Simulation summary

OFR2 gives Hf5C4O in R-3m (remark: doubtful: it includes the strain energy of another functional's geometry) a formation energy from the elements of -1.5 eV/atom. DFT (LDA) gives Y4NO3 in Pm-3m a formation energy from the elements of -3.1 eV/atom. SevenNet-l3i5 (machine-learned potential) gives AgCuCl6 in R-3 (remark: doubtful: it relaxed to a cell whose proportions differ from the given one's by over 8%) a formation energy from the elements of -0.2 eV/atom. DFT-r2SCAN predicts that MnFeIr2Co2Pb2 in P-4m2 has a formation energy from the elements of 0.1 eV/atom. DFT-HSE06 gives ordered Rb0.5Li0.5HBrCl in C2 (C2 atomic arrangement with 44% mixed pairs) a formation energy from the elements of -1.2 eV/atom. PET-OMat-S (machine-learned potential) gives NbCr3C4 in Fmm2 a formation energy from the elements of 0.0 eV/atom. PET-OMat-S (machine-learned potential) gives ZrTiV3Co in R3m a formation energy from the elements of -0.1 eV/atom. r²SCAN+rVV10 predicts that Y2Pt4ZnGa3 in P-4m2 (remark: doubtful: it includes the strain energy of another functional's geometry) has a formation energy from the elements of -1.0 eV/atom. LAK predicts that VPt7 in Fm-3m (remark: doubtful: it includes the strain energy of another functional's geometry) has a formation energy from the elements of -0.2 eV/atom. PET-OMat-S (machine-learned potential) predicts that CoPdZrSi2 in C2 has a formation energy from the elements of -0.8 eV/atom. DFT-PBEsol predicts that RuNi3Al4 in P4/mmm has a formation energy from the elements of -0.7 eV/atom. PET-MAD-S 1.6 (machine-learned potential) predicts that Pd2B in I4/mcm has a formation energy from the elements of -0.1 eV/atom.